{"formula": "gas-phase dissociative ionization e⁻ + Si(OMe)3(Me-amd) → Si(OMe)2(Me-amd)⁺ + OCH3 + 2 e⁻", "case": "Me-amd: N,N'-dimethylacetamidinato", "xc": "r2SCAN-D4//ωB97X-D3(BJ)", "remark": "not checked against measurements", "thermochemical threshold energy at 0 K [eV]": 8.81}
{"formula": "gas-phase dissociative ionization e⁻ + Zr(NHtBu)(OMe)3 → Zr(OMe)3 + NHtBu⁺ (rearranged) + 2 e⁻", "xc": "PBE0-D3(BJ)//ωB97X-D3(BJ)", "remark": "not checked against measurements", "thermochemical threshold energy at 0 K [eV]": 8.81}
{"formula": "gas-phase dissociative electron attachment e⁻ + Hf(OMe)4(OMe2) → Hf(OMe)4⁻ + Me2O", "xc": "ωB97M-V//ωB97X-D3(BJ)", "remark": "not checked against measurements", "thermochemical threshold energy at 0 K [eV]": 1.28}
{"formula": "gas-phase ion-pair formation e⁻ + MnCp(CO)(PF3) → Mn(CO)(PF3)⁺ + Cp⁻ + e⁻", "xc": "B2GP-PLYP-D3(BJ)//ωB97X-D3(BJ)", "remark": "not checked against measurements; a ground state's spin is unsure; spin-contaminated", "thermochemical threshold energy at 0 K [eV]": 8.60}
{"formula": "gas-phase dissociative ionization e⁻ + Fe(CO)3(thf) → Fe(CO)2(thf)⁺ + CO + 2 e⁻", "case": "thf: tetrahydrofuran", "xc": "r2SCAN-D4//ωB97X-D3(BJ)", "remark": "not checked against measurements", "thermochemical threshold energy at 0 K [eV]": 8.11}
{"formula": "gas-phase dissociative electron capture by Co(SiH3)(CO)4 to give CO and the rearranged Co(SiH3)(CO)3⁻ anion", "xc": "B2GP-PLYP-D3(BJ)//ωB97X-D3(BJ)", "remark": "not checked against measurements; the double hybrid and the other functionals disagree; spin-contaminated", "thermochemical threshold energy at 0 K [eV]": 1.43}
{"formula": "gas-phase dissociative ionization e⁻ + CoCp(CO)(CNMe) → CoCp(CNMe) + CO⁺ + 2 e⁻", "case": "CNMe: methyl isocyanide", "xc": "r2SCAN-D4//ωB97X-D3(BJ)", "remark": "not checked against measurements", "thermochemical threshold energy at 0 K [eV]": 15.79}
{"formula": "the gas-phase ion-pair formation e⁻ + GeMe3(O2CH) → GeMe3⁺ + O2CH⁻ + e⁻", "xc": "CCSD(T)//ωB97X-D3(BJ)", "remark": "not checked against measurements", "thermochemical threshold energy at 0 K [eV]": 7.51}